Simulation summary

- Se2TaTe2 (Pma2): MACE-MPA-0 (machine-learned potential) transverse sound velocity v_t of the polycrystalline aggregate 1.810 km/s, Θ_D (elastic) 200.0 K